Computed values

GGA-PBE gives PrCr2GaC (Cmcm) a lattice constant a of 3.806 Å, a length of lattice vector b of 10.59 Å and a unit-cell parameter c of 7.688 Å. GGA-PBE predicts that orthorhombic barium strontium hafnium oxide BaSrHf2O6 (Pmm2) has a lattice constant a of 4.178 Å, a length of lattice vector b of 8.356 Å, a unit-cell parameter c of 4.178 Å, a theoretical density of 7.717 g/cm³ and a mean nearest-neighbour distance of 2.248 Å. GGA-PBEsol gives monoclinic AsNb2P (Pc) a lattice constant a of 4.781 Å, a length of lattice vector b of 4.781 Å, a unit-cell parameter c of 6.203 Å, a theoretical density of 7.405 g/cm³, a mean nearest-neighbour distance of 2.545 Å and a lattice angle β of the conventional cell of 112.7 degrees. r²SCAN predicts that monoclinic hafnium tantalum niobium carbide Hf2Ta3NbC6 (Pm) (-2% biaxial strain in the (001) plane) has a lattice constant a of 5.429 Å, a length of lattice vector b of 3.134 Å, a unit-cell parameter c of 7.918 Å, a theoretical density of 13.12 g/cm³, a mean nearest-neighbour distance of 2.225 Å and a shortest bond length from Nb to its first coordination sphere of 2.230 Å.